Calculated properties

compound & space group & functional & computed VBM–CBM gap [eV] \\
\hline
hafnium palladium germanide HfPdGe & F-43m & AM05 & 0.6 \\
Mg2Cd2S3Se & R3m & SOGGA & 1.3 \\